Computed values

Calculations on an O atom (bonded to 1 In, 1 Ga and 2 Zn; 2.91 Å from the defect) at an O vacancy holding two H (charge 0; as two H on metals; the missing O was bonded to 3 In and 1 Zn; nearest metals In at 1.8 Å, Zn at 2.0 Å, In at 2.2 Å, In at 2.6 Å and Ga at 3.5 Å) in am-InGaZnO4 with DFT-r2SCAN (remark: not checked against measurements; a learned potential made the glass; includes a lasting rearrangement of the glass; with the core hole its sign may differ) yield an initial-state chemical shift of the O 1s binding energy from its mean in the defect-free film of -0.06 eV and an initial-state contribution to the O 1s binding energy shift, referenced to the same atom with no defect present of -0.08 eV.